DFT results

Calculations on Mo3Se2S2 (C2/m) (lattice fixed to that of Bi3Se2S2) with DFT-PBEsol yield a net moment of 1.4 μB per atom.
With hybrid DFT (HSE06), we obtain for namansilite (MnNaSi2O6) (FM ordering) a net moment of 0.4 μB per atom.
With HISS, we obtain for CrMoSb4 (Cm) ((001) in-plane biaxial strain of -1.2%) a net moment of 0.0 μB per atom.
Calculations on CoCu2 (P-3m1) with mBEEF yield a net moment of 0.6 μB per atom.
With PBEsol+U, we obtain for Cr5RbS8 (C2/m) ((001) in-plane biaxial strain of +1.5%) a net moment of 1.1 μB per atom.
With DFT (r2SCAN), we obtain for WV3O8 (Cmmm) (+1% biaxial strain in the (001) plane) a net moment of 0.4 μB per atom.
Calculations on RhFe3 (Fm-3m) with hybrid DFT (HSE06) yield a net moment of 2.4 μB per atom. Experimentally, Fe0.75Rh0.25 (alloy) has a saturation moment per atom of 2.39 μB (0 K).
With HISS, we obtain for Ga2Co2Se5 (P-3m1) a net moment of 0.2 μB per atom.